Calculations on SrScSb [P4/nmm, No. 129] with HISS yield a density of states N(E) averaged over approximately EF ± 0.4 eV of 0.516 states/eV per atom. Calculations on the B_O defect in anti-ThCr2Si2-type La2BiO2 (B doping level: 25%) with HSE12s yield a density of states N(E) averaged over approximately EF ± 0.4 eV of 0.206 states/eV per atom. Calculations on the Cd_Ti defect in Ti3AlC [R-3m, No. 166] (substitution level 1/21) with LDA yield a density of states N(E) averaged over approximately EF ± 0.4 eV of 0.692 states/eV per atom. Calculations on the P_C defect in V3SiC [Cmcm, No. 63] (substitution level 1/6) with HISS yield a density of states N(E) averaged over approximately EF ± 0.4 eV of 0.385 states/eV per atom. Calculations on the neutral V_Ru defect in Nb2MoRu [Fm-3m, No. 225] (cell size N_atoms = 32) with OFR2 yield a density of states N(E) averaged over approximately EF ± 0.4 eV of 0.482 states/eV per atom. With PBEsol, we obtain for the neutral H_i defect in Sc4AsSb3 [Cmmm, No. 65] (cell size N_atoms = 32) (remark: doubtful: the average over energy may be far from the value at the Fermi level itself, and can even change the other way) a density of states N(E) averaged over approximately EF ± 0.4 eV of 0.243 states/eV per atom. Calculations on double hexagonal close-packed FeH with TM yield a density of states N(E) averaged over approximately EF ± 0.4 eV of 0.530 states/eV per atom, a spin polarization ratio near the Fermi energy of -51.95 % and a maximum local spin moment of 2.358 μB. Calculations on a neutral W vacancy (site 1 of 3) in VW3CN3 [P3m1] (32-atom cell) with PBEsol yield a density of states N(E) averaged over approximately EF ± 0.4 eV of 0.399 states/eV per atom. With PBEsol, we obtain for the neutral H_i defect in Mg2Ru2P [C2/m, No. 12] (cell size N_atoms = 30) a density of states N(E) averaged over approximately EF ± 0.4 eV of 0.365 states/eV per atom. With HISS, we obtain for CsHg [P-1, No. 2] a density of states N(E) averaged over approximately EF ± 0.4 eV of 0.612 states/eV per atom. With GAM, we obtain for the Al_Fe defect in Zr3FeN [Cmcm, No. 63] (substitution level 1/6) a density of states N(E) averaged over approximately EF ± 0.4 eV of 0.787 states/eV per atom. Calculations on Mg3Ga [Cmcm, No. 63] with HSE06 yield a density of states N(E) averaged over approximately EF ± 0.4 eV of 0.259 states/eV per atom. Calculations on the neutral V_S defect (site 4 of 6) in Ta3WS6Te2 [P1, No. 1] (cell size N_atoms = 24) with r2SCAN+D3(BJ) yield a density of states N(E) averaged over approximately EF ± 0.4 eV of 0.476 states/eV per atom. With AM05, we obtain for the Pd_Al defect in CsCl-type RuAl (substitution level 1/16) a density of states N(E) averaged over approximately EF ± 0.4 eV of 0.809 states/eV per atom. With rev-vdW-DF2, we obtain for the N_C defect (site 5 of 7) in V2Nb3Ta2C7 [R3m, No. 160] (N doping level: 14.3%) a density of states N(E) averaged over approximately EF ± 0.4 eV of 0.462 states/eV per atom. With r²SCAN, we obtain for NiRh2S4 [Fd-3m, No. 227] a density of states N(E) averaged over approximately EF ± 0.4 eV of 0.605 states/eV per atom. With vdW-DF-cx, we obtain for the Mn_Ni defect in ScNi4Ga [F-43m, No. 216] (substitution level 1/16) a density of states N(E) averaged over approximately EF ± 0.4 eV of 0.757 states/eV per atom, a spin polarization ratio near the Fermi energy of -1.78 %, a total spin magnetic moment of the cell of 3.298 μB and a maximum local spin moment of 2.691 μB. Calculations on the In_Pt defect in fluorite-type PtSn2 [Fm-3m, No. 225] (substitution level 1/8) with PBEsol (remark: doubtful) yield a density of states N(E) averaged over approximately EF ± 0.4 eV of 0.477 states/eV per atom. Calculations on ThSi2-type YSi2 [I4_1/amd, No. 141] with r²SCAN yield a density of states N(E) averaged over approximately EF ± 0.4 eV of 0.422 states/eV per atom. With r2SCAN+rVV10, we obtain for Li3AgGa2Al3 [P-62m, No. 189] a density of states N(E) averaged over approximately EF ± 0.4 eV of 0.263 states/eV per atom. Calculations on the neutral Vac_Ti defect in Ti2V11 [R-3m, No. 166] (cell size N_atoms = 52) with HSE06 yield a density of states N(E) averaged over approximately EF ± 0.4 eV of 0.849 states/eV per atom. Calculations on the neutral V_Au defect (next to 12 Au) in PtAu7 [Fm-3m, No. 225] (cell size N_atoms = 32) with optB88-vdW yield a density of states N(E) averaged over approximately EF ± 0.4 eV of 0.324 states/eV per atom. Calculations on TiV2MoSi2 [Pm, No. 6] with BEEF-vdW yield a density of states N(E) averaged over approximately EF ± 0.4 eV of 0.759 states/eV per atom. Calculations on the Ga_Zn defect in FeZnO3 [R-3, No. 148] (substitution level 1/8) with PBEsol yield a density of states N(E) averaged over approximately EF ± 0.4 eV of 0.522 states/eV per atom.